Computed values

[HSE06] TaPd (space group P4/nmm): lowest optical phonon at the zone centre (negative if imaginary) = 137.9 cm⁻¹
[PBEsol] TiRh3 (space group Pm-3m), -1.5% uniaxial strain along [111]: lowest optical phonon at the zone centre (negative if imaginary) = 172.5 cm⁻¹
[rVV10] h-BN (space group No. 194), +3% shear strain between [1-100] and [0001]: lowest optical phonon at the zone centre (negative if imaginary) = 45.79 cm⁻¹
[r2SCAN] BaRhCl6 (space group No. 166): lowest optical phonon at the zone centre (negative if imaginary) = -39.47 cm⁻¹
[HISS] Ag3TeO4F (space group No. 215): lowest optical phonon at the zone centre (negative if imaginary) = 49.76 cm⁻¹
[r2SCAN] Sr2ScPO6 (space group Fm-3m): lowest optical phonon at the zone centre (negative if imaginary) = 141.2 cm⁻¹, mean electronic relative permittivity = 4.017, long-wavelength refractive index (mean over directions) = 2.004, birefringence (extraordinary less ordinary index) = 0.000
[PBEsol] Sr2HfZrO6 (space group Pm): lowest optical phonon at the zone centre (negative if imaginary) = 50.34 cm⁻¹
[PET-OMat-S (machine-learned potential)] Ba2AuAs (space group R-3m): lowest optical phonon at the zone centre (negative if imaginary) = 45.97 cm⁻¹